Calculated properties

Q: What does RPBE//r2SCAN+rVV10 give for a neutral S atom on Si's site in clean Si(001)-2×1, strained by −1.5% in its plane (2.29 nm² cell) (remark: r2SCAN+rVV10 missed its lab check; includes a rearrangement of the surface; may include the trapping of the dopant's carrier)?
A: The segregation energy from the ninth to the fourth atomic layer (under a dimer row), negative if favourable is -1.48 eV.